Computed values

With r2SCAN meta-GGA, we obtain for tetragonal AuCuHf (space group P4/nmm, no. 129) a density of states within about 0.2 eV of the Fermi level of 0.458 states/eV per atom, a Drude plasma energy (mean over directions) of 2.973 eV, a Drude plasma energy (in the basal plane) of 3.268 eV, a Drude plasma energy (along c) of 2.268 eV, a resistivity times mean free path, ρλ (mean over directions) of 22.42 10⁻¹⁶ Ω m² and a resistivity times mean free path, ρλ (in the basal plane) of 18.48 10⁻¹⁶ Ω m².